DFT results

monoclinic MnPtS2Se2 in No. 10; MACE-MPA-0 (machine-learned potential) (remark: not the ground state; doubtful: it includes the strain energy of another functional's geometry); MnPtSe4–MnPtS4 mixing energy (P2/m endmembers as reference) 4.811 meV atom⁻¹